DFT results

| Formula | System | Theory | Remark | Transition-state level, with the zero of energy at the separated reactants [eV] |
|---|---|---|---|---|
| amorphous SiO2 film surface with an areal OH density of 4.1/nm² | reaction [C4H10O3P]* + Ru(PhEt)(Et-chd) → [C4H10O3P]Ru(PhEt)* + Et-chd (Ru(PhEt)(Et-chd) = (1-ethyl-1,4-cyclohexadiene)(ethylbenzene)ruthenium) at a full inhibitor layer of butylphosphonic acid (bound by BuPO3H2 + OH* → PC4H10O3* + H2O; 3.4 per nm²), less one molecule per cell,, surface cell area 1.45 nm² | HSE06-D3(BJ)//r2SCAN+rVV10 | not checked against measurements; from a constrained structure, not a true saddle; one patch of a glass that a learned potential made; the constraint may raise the top; the products lie above the transition state; the slab has a lower form | 1.48 |